First-principles data

* gas-phase dissociative electron attachment e⁻ + BMe2(acac) → BMe2⁻ + acac, acac: acetylacetonato: ωB97M-V//ωB97X-D3(BJ) (remark: not checked against measurements) thermochemical threshold energy at 0 K 5.61 eV
* the gas-phase dissociative electron attachment e⁻ + Sc(OH)(OiPr)2 → Sc(OH)(OiPr) + OiPr⁻: B2GP-PLYP-D3(BJ)//ωB97X-D3(BJ) (remark: not checked against measurements) thermochemical threshold energy at 0 K 3.28 eV
* gas-phase dissociative electron attachment e⁻ + TiCl3(dmp) → TiCl3⁻ + dmp, dmp: 3-dimethylaminopropyl: r2SCAN-D4//ωB97X-D3(BJ) (remark: not checked against measurements) thermochemical threshold energy at 0 K 0.93 eV
* polar dissociation of gaseous GeCl3(OSiH3) under electron impact (negative ion: GeCl3⁻, positive ion: rearranged SiH3O⁺): CCSD(T)//ωB97X-D3(BJ) (remark: not checked against measurements) thermochemical threshold energy at 0 K 6.83 eV
* gas-phase dissociative electron attachment e⁻ + Si(OMe)3(acac) → Si(OMe)2(acac)⁻ (rearranged) + OCH3, acac: acetylacetonato: PBE0-D3(BJ)//ωB97X-D3(BJ) (remark: not checked against measurements) thermochemical threshold energy at 0 K 2.42 eV
* gas-phase dissociative ionization e⁻ + WCl5(OSiMe3) → WCl5 + OSiMe3⁺ (rearranged) + 2 e⁻: r2SCAN-D4//ωB97X-D3(BJ) (remark: not checked against measurements) thermochemical threshold energy at 0 K 9.82 eV
* gas-phase ion-pair formation e⁻ + TaCl2(NMe2) → TaCl2⁻ + NMe2⁺ (rearranged) + e⁻: r2SCAN-D4//ωB97X-D3(BJ) (remark: not checked against measurements; a ground state's spin is unsure) thermochemical threshold energy at 0 K 8.70 eV
* the gas-phase ion-pair formation e⁻ + SeCl(OSiMe3) → Se(OSiMe3)⁺ + Cl⁻ + e⁻: CCSD(T)//ωB97X-D3(BJ) (remark: not checked against measurements) thermochemical threshold energy at 0 K 7.19 eV
* gas-phase dissociative ionization e⁻ + PdCl2(cod) → PdCl2⁺ + cod + 2 e⁻, cod: 1,5-cyclooctadiene: PBE0-D3(BJ)//ωB97X-D3(BJ) (remark: not checked against measurements) thermochemical threshold energy at 0 K 13.04 eV
* the gas-phase dissociative electron attachment e⁻ + Ti(OMe)4(OMe2) → Ti(OMe)3(OMe2)⁻ (as loosely held pieces) + OCH3: ωB97M-V//ωB97X-D3(BJ) (remark: not checked against measurements) thermochemical threshold energy at 0 K 3.85 eV
* gas-phase dissociative ionization e⁻ + InCl3(NCMe) → InCl3⁺ + MeCN + 2 e⁻, NCMe: acetonitrile: CCSD(T)//ωB97X-D3(BJ) (remark: not checked against measurements) thermochemical threshold energy at 0 K 12.06 eV
* gas-phase ion-pair formation e⁻ + W(vtms)(CO)4 → W(CO)4⁻ + SiMe3(vinyl)⁺ + e⁻, vtms: vinyltrimethylsilane: r2SCAN-D4//ωB97X-D3(BJ) (remark: not checked against measurements) thermochemical threshold energy at 0 K 8.66 eV
* e⁻ + AsCl2(hmds) → AsCl2⁻ + hmds (gas-phase DEA), hmds: bis(trimethylsilyl)amido: ωB97M-V//ωB97X-D3(BJ) (remark: not checked against measurements; a ground state's spin is unsure) thermochemical threshold energy at 0 K 1.44 eV
* gas-phase dissociative ionization e⁻ + AsCl2(NEt2) → AsCl(NEt2) + Cl⁺ + 2 e⁻: CCSD(T)//ωB97X-D3(BJ) (remark: not checked against measurements) thermochemical threshold energy at 0 K 16.20 eV
* gas-phase dissociative ionization e⁻ + GaCl2(hfac) → GaCl(hfac) + Cl⁺ + 2 e⁻, hfac: hexafluoroacetylacetonato: r2SCAN-D4//ωB97X-D3(BJ) (remark: not checked against measurements) thermochemical threshold energy at 0 K 17.36 eV
* the gas-phase dissociative ionization e⁻ + P(NH2)(OtBu)2 → P(OtBu)2⁺ + NH2 + 2 e⁻: B2GP-PLYP-D3(BJ)//ωB97X-D3(BJ) (remark: not checked against measurements) thermochemical threshold energy at 0 K 9.25 eV